Simulation summary

Crystal & System & Theory & Remark & ¹⁷O NMR quadrupolar coupling parameter C_Q [MHz] \\
\hline
a-InGaZnO$_{4}$ at a low density of 5.53 g/cm³ & O atom (bonded to 1 In, 2 Ga and 1 Zn; 3.40 Å from the defect) at an O vacancy (charge +2; the missing O was bonded to 2 In, 1 Ga and 1 Zn; nearest metals Ga at 2.2 Å, In at 2.3 Å, In at 2.6 Å, Zn at 3.7 Å and Zn at 3.7 Å) & LAK on r²SCAN geometries & such values missed their lab check; a learned potential made the glass; includes a lasting rearrangement of the glass & -3.71 \\
amorphous In-Ga-O with In:Ga = 1:1 & O atom (bonded to 2 In and 1 Ga at 1.84 to 2.25 Å), pristine, quenched model 4 & HSE06 on r²SCAN geometries & such values missed their lab check; a learned potential made the glass & 5.83 \\